We ran ωB97M-V//ωB97X-D3(BJ) on gaseous Ru(O2CH)2⁺ (cation of: bis(formato)ruthenium) and found that its ground-state spin multiplicity (2S + 1) is 4.
We ran r²SCAN on a Zn atom (bonded to 5 O; 2.73 Å from the defect) at interstitial H (charge +1; as a hydroxyl; nearest metals Zn at 2.4 Å, Zn at 2.4 Å, Zn at 2.6 Å, Zn at 2.7 Å and Zn at 2.7 Å) in amorphous In-Zn mixed oxide with a molar In-to-Zn ratio of 1:5 (remark: such values missed their lab check; a learned potential made the glass) and found that its ⁶⁷Zn quadrupole coupling constant (C_Q) is 15.7 MHz and its asymmetry parameter η of the electric field gradient tensor is 0.80.
We ran LDA on r2SCAN+rVV10 geometries on an La_Zr + V_O complex at the (100)-plane 180° domain wall in Pca2₁ orthorhombic ZrO2 (with the tetragonal pattern reversed and the polar layers in register, charge +1, defect at (0, 0, 0) and (0.25, -0.25, -0.25) of the non-polar parent's cell, 3-fold O site, one defect per 51 Å² of wall) (remark: not checked against measurements; uncorrected for its images' field, which can attract the wall) and found that its absolute energy difference between the two domains is 0.098 eV.
When Rh_5/RuO2(110) (clean surface) (most stable structure located, not reacted with the substrate) is calculated with GGA-PBEsol (remark: the same calculation in r2SCAN+rVV10 missed its lab check; the slab's magnetism may be an artefact), the excess energy per atom relative to the bulk metal is 1.46 eV, the average energy per atom needed to remove all atoms of the cluster from the surface to vacuum as free atoms is 5.22 eV and the energy to split into supported clusters of 3 and 2 atoms is 2.60 eV.